When the (110) surface of Nb2Ru3Al in P4/mmm (8.7 Å film) is calculated with BEEF-vdW, the electron work function is 4.59 eV.

We ran HSE06 on the (001) facet of HfNiSc in Pnma, orthorhombic (7.6 Å film) and found that its electron work function is 2.87 eV.

We ran rMS-RPBEl on the (110) surface of ZrFeRhGa in F-43m (8.6 Å film) (remark: doubtful) and found that its electron work function is 4.06 eV.

We ran PBEsol on the (100) facet of Cl4CrRb2 in I4/mmm, tetragonal (7.4 Å film) and found that its electron work function is 3.33 eV.

We ran HSE06 on the (10-10) surface of LaRhSn in P-62m (19.3 Å film) and found that its electron work function is 2.64 eV.

When the (100) surface of NbPt3 in Pmmn (9.1 Å film) is calculated with HSE06, the electron work function is 5.00 eV.

When a slab model of the (101) surface of PtV8 (about 11 Å thick ({310} on the underlying cubic axes)) is calculated with vdW-DF2, the electron work function is 4.11 eV.

We ran HSE06 on the (001) surface of IrAg2Zn8 in Immm (17.0 Å film) and found that its electron work function is 3.93 eV.

We ran r2SCAN+SOC on the (10-11) facet of ordered W0.5Mo0.5Ru3 in P-3m1, trigonal (8.3 Å film) and found that its electron work function is 4.77 eV.

We ran HSE06 on the (110) facet of C5Ta2Ti4 in C2/m, monoclinic (13.3 Å film) and found that its electron work function is 2.97 eV.

When the (110) facet of ordered YTe0.5Se0.5 in P4mm, tetragonal (14.5 Å film) is calculated with HSE06, the electron work function is 2.79 eV.

When the (100) surface of HfPtPdCu in I-4m2 (9.9 Å film) is calculated with SOGGA, the electron work function is 4.46 eV.

We ran rVV10 on the (100) facet of PdTa in P4/nmm, tetragonal (9.8 Å film) and found that its electron work function is 4.37 eV.

We ran r2SCAN+SOC on the (010) facet of BaGe2Ru2 in Fddd, orthorhombic (7.9 Å film) and found that its electron work function is 3.80 eV.

When the (100) facet of Hf2IrO8W in Cmm2, orthorhombic (10.2 Å film) is calculated with r2SCAN-L, the electron work function is 5.12 eV.

When the (001) facet of Rh8Sn in I4/mmm, tetragonal (7.7 Å film) is calculated with HSEsol, the electron work function is 5.18 eV.

We ran LDA on a freestanding sheet of MnSbTe in P3m1, trigonal (3 layers) (remark: doubtful) and found that its electron work function is 5.02 eV.

We ran PBEsol on the (100) facet of CoIr3 in I4/mmm, tetragonal (3.7 Å film) and found that its electron work function is 5.51 eV.

We ran HSE12s on the (11-20) facet of AgAlY in P-6m2, hexagonal (4.6 Å film) (remark: doubtful: the cells may differ in a second way, such as a distortion that only some of them made, so their differences needn't come from the stated change) and found that its electron work function is 3.65 eV.

When the (001) surface of Co8Ga in I4/mmm (3.5 Å film) is calculated with PBEsol, the electron work function is 4.67 eV.

We ran PBEsol on the (110) facet of Fe4Mn3 in C2/m, monoclinic (7.6 Å film) and found that its electron work function is 4.72 eV.

We ran PBEsol on the (010) facet of GeHfNi in Pnma, orthorhombic (3.8 Å film) and found that its electron work function is 4.42 eV.

When the (10-10) facet of Bi2GaHf3Zr3 in P-62m, hexagonal (19.7 Å film) is calculated with HSE06, the electron work function is 3.56 eV.

When the (100) facet of CeGe3Ir in I4mm, tetragonal (4.4 Å film) is calculated with PBEsol+SOC, the electron work function is 4.47 eV.